Simulation summary

AuSbAs2 (C2/m) by r²SCAN → real dielectric function ε1(633 nm) -11, imaginary part of the dielectric function at 633 nm 22
palladium zinc silicide (Pd6ZnSi) (No. 139) by r²SCAN → real dielectric function ε1(633 nm) -7.3, imaginary part of the dielectric function at 633 nm 16
intermetallic PtBe12 (No. 139) by r²SCAN → real dielectric function ε1(633 nm) 4.9, imaginary part of the dielectric function at 633 nm 16
intermetallic HfTa8Nb2 (No. 12) by r²SCAN → real dielectric function ε1(633 nm) -5.7, imaginary part of the dielectric function at 633 nm 8.0
calcium nickel gallium germanide (CaNiGa3Ge) (No. 107) by r²SCAN → real dielectric function ε1(633 nm) -0.54, imaginary part of the dielectric function at 633 nm 30
Mn2Ni2IrPtAl2 (P-4m2) by r²SCAN → real dielectric function ε1(633 nm) -0.53, imaginary part of the dielectric function at 633 nm 15
intermetallic Ca3Mg4Ag4 (No. 71) by r²SCAN → real dielectric function ε1(633 nm) -15, imaginary part of the dielectric function at 633 nm 6.9
calcium copper germanide (CaCuGe2) (No. 63) by r²SCAN → real dielectric function ε1(633 nm) 1.6, imaginary part of the dielectric function at 633 nm 11
titanium rhodium nitride (Ti4RhN2) (No. 63) by r²SCAN → real dielectric function ε1(633 nm) -3.5, imaginary part of the dielectric function at 633 nm 20
intermetallic V5W4Ru (No. 123) by r²SCAN → real dielectric function ε1(633 nm) -1.7, imaginary part of the dielectric function at 633 nm 26
intermetallic MnRuRhAl (No. 216) by r²SCAN → real dielectric function ε1(633 nm) 0.80, imaginary part of the dielectric function at 633 nm 24
intermetallic ScNi2Ga3 (No. 191) by r²SCAN → real dielectric function ε1(633 nm) 6.1, imaginary part of the dielectric function at 633 nm 17